Simulation summary

When bare m-ZrO2(-111) with adsorbed N2H4 (coverage 0.75 per nm², intact) is calculated with r²SCAN+rVV10, the d_min(N_ads-Zr_surf) is 2.48 Å, the shortest H···O hydrogen-bond distance (adsorbate N-H donor) is 1.88 Å, the maximum adsorption-induced N–H bond length change is 0.028 Å and the maximum change in N–N bond length upon adsorption is 0.019 Å.